- H₃PO₄-mediated aqueous Si-O bond scission in Si(OH)₃-OSi(CH₃)₃, modelling a silylated oxide or a low-k film, 1 M etchant, 3 more waters treated explicitly, associative channel: PBE0-D3(BJ)/SMD//B3LYP-D4 (remark: this method missed its lab check) Gibbs energy of the reactant complex relative to the separated reactants (25 °C) 9.4 kJ/mol, Gibbs energy of the first intermediate relative to the separated reactants (adduct, 25 °C) 59.9 kJ/mol, Gibbs energy of the second transition state relative to the separated reactants (H transfer, 25 °C) 66.7 kJ/mol, Gibbs energy of the second intermediate relative to the separated reactants (adduct, 25 °C) 52.3 kJ/mol, Gibbs energy of the third transition state relative to the separated reactants (H transfer, 25 °C) 70.8 kJ/mol, Gibbs energy of the third intermediate relative to the separated reactants (adduct, 25 °C) 71.6 kJ/mol
- amorphous ternary oxide containing gallium and zinc in a mole ratio of 1 to 2, Zn atom (with a share of the trapped electrons; neighbours O at 2.01, 2.14 and 2.19 Å; nearest metal Zn at 2.46 Å; 1.97 Å from the defect) at an O vacancy (charge 0; the missing O was bonded to 4 Zn; nearest metals Zn at 1.7 Å, Zn at 1.8 Å, Zn at 2.0 Å, Zn at 3.1 Å and Zn at 3.3 Å): LAK on r²SCAN geometries (remark: such values missed their lab check; a learned potential made the glass) quadrupole coupling C_Q of ⁶⁷Zn 31.3 MHz, field-gradient asymmetry η 0.69
- beta-Si₃N₄ (0001) surface bearing 6.0 NH₂ and 6.0 NH per nm², etch step (*N)SiF3 + HF(g) → *NH + SiF4(g) (HF breaking the last Si-N back bond; once the site has reacted with 2 HF; the site also has a dative bond), 1.50 nm² surface cell: r²SCAN+rVV10 (remark: other bonds change too; the reference surface relaxed to a lower form; the saddle covers only a later part of the step) zero-point correction to the activation barrier (from the adsorbed state) 0.07 eV, zero-point correction to the transition-state energy (relative to the separated reactants) 0.09 eV
- monolayer boron phosphide on a polar monolayer of α-In2Se3-type Ga2S3, 2×2 on √3×√3 cells, rotated by 30°, the polar layer strained to fit, the polar layer's dipole away from boron phosphide, which lies on its sixfold side: HSE06 on r²SCAN+rVV10 geometries (remark: not checked against measurements) calculated band gap 0.45 eV
- SiH3Cl adsorbed on Si-terminated tetragonal MoSi2(112) precovered with 2.4 (CH3)3CN per nm², 1.65 nm² cell: optB88-vdW//rev-vdW-DF2 (remark: the same calculation in rev-vdW-DF2 missed its lab check on clean surfaces) adsorption energy (negative if bound) -0.45 eV
- amorphous SiO₂ surface with 4.1 OH groups per nm², those unreacted O-H bonds that were held in place (3 per cell) around the step (O)2HfCl2* + H2O → (O)2HfCl(OH)* + HCl (earlier: HfCl4 binds at O-H and loses Cl as HCl, then the grafted group loses Cl as HCl to another O-H), cell area 1.5 nm²: finite-field PBEsol (remark: not checked against measurements; one small patch, and a learned potential made the glass; each bond is taken as a local mode) summed infrared intensity of their stretches (before the step, field normal to the surface) 214 km/mol
- gas-phase dissociative electron attachment e⁻ + Al(OH)(Me-amd)2 → Al(Me-amd)2 + OH⁻, Me-amd: N,N'-dimethylacetamidinato: B2GP-PLYP-D3(BJ)//ωB97X-D3(BJ) (remark: not checked against measurements) thermochemical threshold energy at 0 K 3.93 eV
- wurtzite CdSe, space group P6₃mc (No. 186), doped with Br at 2.78% of the Se sites (4.9×10^20 cm^-3), periodically repeated neutral impurity, at the pure host's r2SCAN+rVV10 lattice constants, SOC not included: HSE06 on r²SCAN geometries (remark: not checked against measurements) Fermi level above the conduction band edge (undoped host with as many electrons in rigid bands) 1.107 eV, density of states at the Fermi level (undoped host with as many electrons in rigid bands) 1e+21 per eV per cm³
- clean InN(0001̄)-(2×2) surface with In adatoms, reaction Ga(CH3)3(g) → Ga(CH3)2* + CH3* (dissociative adsorption; Ga(CH3)2 goes to the N rest atom and CH3 to the In adatom) at an adatom and the nearest rest atom (bare In and bare N), 1.30 nm² surface cell: r²SCAN+rVV10 Bader charge of the reacting N atom at the transition state -1.55 e, Bader charge of the reacting In atom at the transition state 1.37 e, Bader charge of the reacting Ga atom at the transition state 1.43 e, Bader charge of the reacting C atom at the transition state -0.51 e
- amorphous In-Ga-Zn oxide (In:Ga:Zn = 2:3:1), O atom (bonded to 1 In and 2 Ga; 3.08 Å from the defect) at an O vacancy holding one H (charge +1; as H on metal; the missing O was bonded to 1 In and 2 Ga; nearest metals Ga at 1.8 Å, In at 2.2 Å, Ga at 2.5 Å, Ga at 3.4 Å and Ga at 3.8 Å): r2SCAN (remark: such values missed their lab check; a learned potential made the glass) quadrupole coupling C_Q of ¹⁷O 5.42 MHz, field-gradient asymmetry η 0.71
- HfO₂, Hf knock-on, m-phase baddeleyite, axes a < b < c, monoclinic angle 99°, bound to 7 O, 192-atom cell, 0 K, struck atom sent about 3° off [010], 38° away from pointing at a bonded neighbour, with an impact parameter of 1.3 Å relative to the O atom 1.6 Å in front: r²SCAN molecular dynamics (remark: this method missed its lab check in oxides) threshold displacement energy (for any lasting damage) 41.0 eV
- short-circuited Mo(110)/wurtzite Al₀.₆₇Sc₀.₃₃N(0001)/Mo(110) capacitor, 8 cation planes thick, ordered alloy with zigzag chains of the rarer cation, bcc Mo strained to fit the film, abrupt single-domain model, with 1/3 N removed and 1/3 O added for each outermost cation at its top interface, polarized toward the top interface, planes counted from the interface that the polarization points away from: r²SCAN+rVV10 (remark: not checked against measurements) mean cation Bader charge in cation plane 1 2.18 e, mean cation Bader charge in cation plane 2 2.23 e, mean cation Bader charge in cation plane 3 2.23 e, mean cation Bader charge in cation plane 4 2.23 e, mean cation Bader charge in cation plane 5 2.23 e, mean cation Bader charge in cation plane 6 2.23 e